| Formula | System | Method | Remark | Reactive adsorption energy from the gas (negative if exothermic) [eV] |
|---|---|---|---|---|
| AlHMe2 adsorbed on bare Mo(110) | coverage 0.89 per nm², reacted: split into AlCH3 (on Mo), H (on Mo) and CH3 (on Mo), 1 Al-H and 1 Al-C bonds opened | vdW-DF2 | the same calculation in r2SCAN+rVV10 missed its lab check; counts from the monomer, though the vapour can be largely dimers; other products may be lower | -2.06 |
| ClF3 adsorbed on fluorinated wurtzite ZnO(10-10), with 11.9 F per nm² | coverage 0.75 per nm², reacted: split into F2Cl (on O and Zn) and F (on Zn), 1 Cl-F bond opened | ωB97M-V//r2SCAN+rVV10 | not checked against measurements; the surface is metastable, as it has a lower form; other products may be lower | -1.54 |
| BCl3 on clean CoSi2(111) with a Si-Co-Si trilayer termination | coverage 0.91 per nm², reacted: split into BCl2 (on Co and Si) and Cl (on Co and Si), 1 B-Cl bond opened | rev-vdW-DF2 | not checked against measurements; other products may be lower | -1.05 |
| AlN(0001) with NH2 on three of every four top Al atoms and NH3 on the fourth, with adsorbed MoCl5 | coverage 1.00 per nm², reacted: split into MoNH2Cl4 (with NH2 from the surface, unbound) and Cl (on Al), 1 Mo-Cl bond opened | HSE06-D3//r2SCAN+rVV10 | not checked against measurements; the slab has an unscreened polarization field; other products may be lower | -1.74 |
| SiCl4 adsorbed on Ir(111)-(2×2)-O with 0.25 ML O in fcc hollows | coverage 0.98 per nm², reacted: split into SiCl3 (on Ir and O) and Cl (on Ir), 1 Si-Cl bond opened | r2SCAN+rVV10 | not checked against measurements; other products may be lower | -2.17 |
| CoCp2 adsorbed on bare RuAl(110) | coverage 1.00 per nm², reacted: split into CoC10H8 (on Ru) and 2 × H (on Ru), 2 C-H bonds opened | vdW-DF2 | the same calculation in r2SCAN+rVV10 missed its lab check; other products may be lower | -1.25 |
| hexafluoroacetylacetone (enol) adsorbed on bare α-Al2O3(0001) | coverage 0.73 per nm², reacted: split into C5HO2F6 (on Al) and H (on O), 1 O-H bond opened | ωB97M-V//r2SCAN+rVV10 | not checked against measurements; other products may be lower | -3.01 |
| acetone adsorbed on Si(100)-(2×1), with one H on each dimer atom | coverage 0.85 per nm², reacted: C3H7O (with H from the surface, on Si) | RPBE-D3//r2SCAN+rVV10 | not checked against measurements; other products may be lower | -1.38 |
| HCOOH(ads) on bare cubic-phase TaN(100), distorted | coverage 0.65 per nm², reacted: split into CHO2 (on Ta) and H (on N), 1 O-H bond opened | r2SCAN+rVV10 | this method missed its lab check; the thin slab distorts; the surface is metastable, as it has a lower form; other products may be lower | -3.06 |
| HCl adsorbed on the clean GaN(10-10) surface | coverage 1.01 per nm², reacted: split into Cl (on Ga) and H (on N), 1 Cl-H bond opened | ωB97M-V//r2SCAN+rVV10 | not checked against measurements | -3.20 |
| adsorbed MoOCl4 on bare Cu(111) | coverage 1.14 per nm², reacted: split into MoOCl3 (on Cu) and Cl (on Cu), 1 Mo-Cl bond opened | vdW-DF2 | the same calculation in r2SCAN+rVV10 missed its lab check; other products may be lower | -1.45 |
| SiH(NMe2)3 adsorbed on Ru(0001), with a quarter layer of O in hcp hollows (2×2) | coverage 0.99 per nm², reacted: split into SiC6H18N3 (on O) and H (on Ru), 1 Si-H bond opened | r2SCAN+rVV10 | not checked against measurements; other products may be lower | -3.11 |
| CH2 adsorbed on α-cristobalite SiO2(101) with 4.9 single silanols per nm² | coverage 0.61 per nm², reacted: CH3 (with H from the surface, on O) | rev-vdW-DF2//r2SCAN+rVV10 | the same calculation in r2SCAN+rVV10 missed its lab check; other products may be lower | -4.01 |
| SiMe3Cl adsorbed on bare α-MoO3(010) | coverage 0.77 per nm², reacted: split into SiC2H6Cl (on O) and CH3O (with O from the surface, unbound), 1 Si-C bond opened | RPBE-D3//r2SCAN+rVV10 | not checked against measurements; other products may be lower | -0.07 |
| AlMe2Cl adsorbed on bare β-Si3N4(0001) | coverage 0.67 per nm², reacted: split into Al (on N), 2 × CH3 (on Si) and Cl (on Si), 2 Al-C and 1 Al-Cl bonds opened | HSE06-D3//r2SCAN+rVV10 | not checked against measurements; counts from the monomer, though the vapour can be largely dimers; the surface is metastable, as it has a lower form; other products may be lower | -7.60 |
| 1,3-dimethylimidazol-2-ylidene adsorbed on hydroxylated anatase TiO2(001), with 4.7 terminal OH per nm² | coverage 0.78 per nm², reacted: C5H9N2 (with H from the surface, unbound) | r2SCAN+rVV10 | not checked against measurements; the real surface's reconstruction is left out; other products may be lower | -2.27 |
| H2S adsorbed on bare RuO2(110) | coverage 0.85 per nm², reacted: split into SH (on Ru) and H (on O), 1 S-H bond opened | r2SCAN+rVV10 | this method missed its lab check; the slab's magnetism is unchecked; the slab's magnetism is probably much exaggerated; other products may be lower | -2.00 |
| acetic acid (CH3COOH) on pristine MgO(100) | coverage 0.71 per nm², reacted: split into C2H3O2 (on Mg) and H (on O), 1 O-H bond opened | HSE06-D3//r2SCAN+rVV10 | other products may be lower | -1.67 |
| atomic O adsorbed on 4H-SiC(0001), with one OH on each top Si atom | coverage 1.02 per nm², reacted: O2H (with OH from the surface, on Si) | r2SCAN+rVV10 | not checked against measurements; an idealized termination; other products may be lower | -1.50 |
| AlMe2Cl adsorbed on bare monoclinic WO3(001) | coverage 0.92 per nm², reacted: split into AlCH3Cl (on O and W) and CH3 (on O), 1 Al-C bond opened | r2SCAN+rVV10 | not checked against measurements; electrons probably enter the slab's conduction band, so it's sensitive to the cell and method; counts from the monomer, though the vapour can be largely dimers; other products may be lower | -2.68 |
| BCl3 on the fluorinated rutile SnO2(110) surface carrying 4.7 terminal and 4.7 bridging F atoms per nm² | coverage 0.78 per nm², reacted: split into BFCl2 (with F from the surface, unbound) and Cl (on Sn), 1 B-Cl bond opened | r2SCAN+rVV10 | not checked against measurements; depends on the slab's thickness; other products may be lower | -1.23 |
| trifluoroacetylacetone (enol) adsorbed on amorphous HfO2 with 6.7 OH per nm² | coverage 0.84 per nm², reacted: split into C5H4O2F3 (on Hf) and H (on O), 1 O-H bond opened | HSE06-D3//r2SCAN+rVV10 | not checked against measurements; one small patch, and a learned potential made the glass; other products may be lower | -1.95 |
| clean C54-TiSi2(001) with adsorbed GaCl3 | coverage 0.64 per nm², reacted: split into Ga (on Si) and 3 × Cl (on Ti), 3 Ga-Cl bonds opened | optB88-vdW | not checked against measurements; the thin slab distorts; counts from the monomer, though the vapour can be largely dimers; the surface is metastable, as it has a lower form; other products may be lower | -4.59 |
| SiH2Cl2 adsorption on fluorinated β-Ga2O3(010) (2.9 F_t and 8.7 F_br per nm²) | coverage 0.73 per nm², reacted: split into SiH2FCl (with F from the surface, unbound) and Cl (on Ga), 1 Si-Cl bond opened | ωB97M-V//r2SCAN+rVV10 | not checked against measurements; the surface is metastable, as it has a lower form; other products may be lower | -1.22 |